First-principles data

[HISS+SOC] Fr4ZnAs2 [#166]: volume = 47.6 Å³/atom
[HSE06] D023 Pd3In, +2% biaxial strain parallel to (100): volume = 16.3 Å³/atom
[PET-MAD-S 1.6 (machine-learned potential)] ScMg6Y [#123]: volume = 24.4 Å³/atom
[PET-MAD-S 1.6+D3(BJ) (machine-learned potential)] RbBaHgSb [#216]: lowest optical phonon at the zone centre (negative if imaginary) = 42.02 cm⁻¹